Calculations on ordered Zn0.5Cd0.5At2 (#82) (periodic 1/1 multilayer) with DFT (r2SCAN) yield a hole mass (harmonic mean over directions) of 0.541 m_e and a highest zone-centre vibration of the computed cell of 156.3 cm⁻¹.